Computed values

## Al<sub>2</sub>Ga<sub>3</sub>In<sub>2</sub>P<sub>7</sub> (space group R3m)
GFN1-xTB (tight binding) results
volume per atom: 23.0 Å³/atom

## Pt<sub>2</sub>YSi (space group P6<sub>3</sub>/mmc)
DFT (PBEsol) results
DOS within ~0.2 eV of E<sub>F</sub>: 0.416 states/eV per atom

## Nb<sub>10</sub>Ta (space group C2/m), at p = 5 GPa
DFT (r2SCAN) results
DOS within ~0.4 eV of E<sub>F</sub>: 1.330 states/eV per atom

## Zn<sub>2</sub>SbFe<sub>3</sub>O<sub>8</sub> (space group R-3m)
hybrid DFT (HSE06) results
E<sub>f</sub>: -1.57 eV per atom